First-principles data

- triclinic AsBi<sub>2</sub>La<sub>6</sub>Te<sub>3</sub> (No. 2), Pb-for-Bi substitution (Pb<sub>Bi</sub>), 1 in 6: PET-OMAD-S (machine-learned potential) substitution energy E<sub>sub</sub> 0.67 eV
- monoclinic InS<sub>3</sub>Sb (No. 12): TASK computed min. direct gap 2.112 eV
- monoclinic ordered BaPdSe<sub>0.5</sub>S<sub>1.5</sub> (No. 6): DFT (r2SCAN) Debye temperature from elastic wave velocities 204.8 K
- CaF2-type NiSi<sub>2</sub>, Mo-for-Ni substitution (Mo<sub>Ni</sub>), 1 in 16: SevenNet-0 (machine-learned potential) substitution energy E<sub>sub</sub> 0.54 eV